| Formula | Symmetry | Case | Method | Remark | E_vac − E_F [eV] |
|---|---|---|---|---|---|
| (10-10) hexagonal In3AgAu2Ca3 surface | P-62m | 13.7 Å thick film | r2SCAN meta-GGA | - | 3.15 |
| Fe2C (diiron carbide) | - | (010) film, t ≈ 10 Å, outermost Fe atoms replaced with Ni | r2SCAN meta-GGA | doubtful | 5.12 |
| HfZr2S3Se3 | - | As substituting for S in a sheet, 1 in 12 | DFT-LDA | doubtful | 6.21 |
| (110) CsCl-type uranium monoantimonide surface | - | 10.4 Å thick film | MGGAC | - | 4.19 |
| (010) orthorhombic In5Au3Sb surface | Imm2 | 13.9 Å thick film | DFT (PBEsol) | - | 4.28 |
| (10-11) rhombohedral Bi2Sn4P surface | R-3m | 3.7 Å thick film | DFT (PBEsol) | - | 4.17 |
| (10-10) hexagonal Ga2RuY6 surface | P-62m | 13.4 Å thick film | DFT (PBEsol) | - | 3.07 |
| (110) tetragonal WNb8 surface | I4/mmm | 13.8 Å thick film | DFT (PBEsol) | - | 4.60 |
| RuW4V5 | - | (101) film, around 9 Å thick, {510} surface in the parent cubic setting | DFT (PBEsol) | - | 3.96 |
| (010) orthorhombic Al5NiPdSr surface | Imm2 | 10.8 Å thick film | optPBE-vdW | - | 4.03 |
| PtZr2Ge | - | (010) film, thickness: approx. 8 Å, indexing: ordered cell, substitution: Pd for outermost Pt | DFT (PBEsol) | - | 3.81 |
| AlK2F6 | - | (10-10) film, ca. 10 Å thick, in the ordered crystal's own setting | HSE06 hybrid DFT | - | 8.61 |
| (110) tetragonal WVGeSi3 surface | P4mm | 11.3 Å thick film | DFT-LDA | - | 4.49 |
| (110) tetragonal Y5Te surface | P4/mmm | 13.4 Å thick film | HSE06 hybrid DFT | - | 2.84 |
| (010) monoclinic Al2MgBa2As4 surface | C2/m | 6.1 Å thick film | SCAN+rVV10 | doubtful: the cell's symmetry or starting geometry may have kept it from a lower structure | 3.37 |
| (110) rocksalt cerium monoantimonide surface | - | 13.3 Å thick film | PBEsol+SOC | - | 3.32 |